Calculated properties

Formula  Space group  Case  Method  Remark  Electronic density of states near the Fermi level (within about 0.2 eV) [states/eV per atom]
MgNiSi  P4/nmm  (100) surface, 5.8 Å film  GGA-PBEsol  doubtful  0.582